formula & space group & case & theory & E$_{vac}$ − E$_{VBM}$ [eV] \\
\hline
TlAlSSe & R3m & (11-20) surface, 3.7 Å film & PBE & 5.78 \\
tetragonal chalcocite (dicopper sulfide) & - & (001) slab, d$_{slab}$ = 5.2 Å & HSE06 & 5.29 \\